We ran PBEsol on a sheet of SbCl3 (remark: without LO-TO splitting) and found that its highest Γ-point phonon frequency is 279 1/cm.
When rhombohedral scandium gallium aluminum nitride (Sc<sub>2</sub>Ga<sub>2</sub>AlN<sub>5</sub>) in R3m is calculated with MACE-MPA-0 (machine-learned potential), the lowest zone-center optical phonon frequency (negative if imaginary) is 79.24 1/cm.
When trigonal ordered Cd<sub>0.5</sub>Zn<sub>0.5</sub>Se in P3m1 (at a pressure of 6 GPa) is calculated with PBEsol, the hole eff. mass (directional harmonic avg.) is 0.227 m_e.
We ran PBE+D3(BJ) on MgZn3O4 in P3m1 and found that its volume per atom is 12.1 Å3/atom.